Formula	Case	Method	Remark	Shortest nonbonded distance from N of the adsorbed species to H of the substrate surface [Å]
Mo(NMe2)4 adsorbed on amorphous SiO2 with 2.1 OSiMe3 and 2.1 OH per nm²	coverage 0.69 per nm², intact	r2SCAN+rVV10	one small patch, and a learned potential made the glass; the surface is metastable, as it has a lower form	2.39